First-principles data

[rVV10] SiP (C2/m), sheet, 1 layer: CBM depth below vacuum = 4.04 eV
[PBEsol] In2Al3P4As (R3m, #160), (11-20)-oriented surface, 4.0 Å thick: surface energy per unit area = 0.65 J/m²
[EAM (force field)] Mg2CuAg3 (R-3m): Debye temperature (elastic) = 261.8 K
[PBEsol] KInS2 (R-3m, #166), (11-20)-oriented surface, 3.9 Å thick: calculated energy gap = 2.61 eV
[PET-OMat-S (machine-learned potential)] HfZr2CN2 (P-3m1, #164), (10-10)-oriented surface, 11.2 Å thick: surface energy per unit area = 2.53 J/m²
[PBE] Sn2GeSi3N8 (Pm, #6), neutral missing N atom (site 1 of 8), supercell size: 28 atoms, reference: pure elements (remark: doubtful: it includes the strain energy of another functional's geometry): E_f = 2.87 eV
[PBEsol] Sc5GaN6 (P-62m): V/N = 12.8 Å³ per atom
[PBE+D3(BJ)] VSnS4 (C2/m, #12): V/N = 19.5 Å³ per atom
[LDA] Cu (Fm-3m), (110) surface, 3.8 Å film (remark: doubtful: it includes the strain energy of another functional's geometry): surface energy per unit area = 2.13 J/m² [lab value: Cu (Fm-3m): mean surface energy 1.7 J/m² (solid-vapor)]
[r2SCAN] Co2Al3 (C2/m), (100) surface, 11.1 Å film: calculated energy gap = 0.00 eV
[r²SCAN+rVV10] cubic ReO3, W substituting for Re, sublattice concentration 1/8: mean density of states in a window of roughly ±0.4 eV centred on EF = 0.239 states/eV per atom
[MACE-MPA-0 (machine-learned potential)] TaNbP2 (Cm), neutral Ta interstitial, 36-atom cell, from the pure elements: E_f = 5.03 eV